DFT results

DFT-r2SCAN predicts that an In atom (bonded to 5 O; 3.80 Å from the defect) at interstitial H (charge -1; as H on metal; nearest metals Zn at 1.7 Å, Ga at 1.7 Å, Ga at 3.1 Å, In at 3.4 Å and In at 3.4 Å) in InGaZnO4 with an amorphous structure (remark: such values missed their lab check, which had only other elements; a learned potential made the glass; usually not the lowest form at this charge; includes a lasting rearrangement of the glass) has a quadrupole coupling constant C_Q of ¹¹⁵In of -154 MHz and a quadrupole asymmetry parameter η of 0.27.